At the optB88-vdW level, the ordered SrAuP0.5As0.5 (11-20) surface in P-6m2 (6.6 Å film) (remark: doubtful: it includes the strain energy of another functional's geometry) shows a surface energy of 0.95 J/m².

According to r²SCAN, the KGeVCl6 (11-20) surface in P312 (9.8 Å film) has a surface energy of 0.13 J/m².

According to HSE, the YCu2Zn (100) surface in Pnma (6.8 Å film) (remark: doubtful: it includes the strain energy of another functional's geometry) has a surface energy of 1.37 J/m².

At the HSE level, the BaMg3 (0001) surface in P63/mmc (8.0 Å film) (remark: doubtful: it includes the strain energy of another functional's geometry) shows a surface energy of 0.48 J/m².

At the GGA-PBEsol level, the Nb4Mo (110) surface in I4/m (5.1 Å film) shows a surface energy of 2.77 J/m².

At the HSE level, the (10-10) surface of BaMn3As3 in P63/m (15.0 Å film) (remark: doubtful: it includes the strain energy of another functional's geometry) shows a surface energy of -0.14 J/m².

According to LDA, the ordered Mg0.25Cd0.25Zn0.5Se (010) surface in Cm (10.3 Å film) (remark: doubtful: it includes the strain energy of another functional's geometry) has a surface energy of 0.48 J/m².

At the HSE level, the LaGa3 (001) surface in C2/m (13.9 Å film) (remark: doubtful: it includes the strain energy of another functional's geometry) shows a surface energy of 1.00 J/m².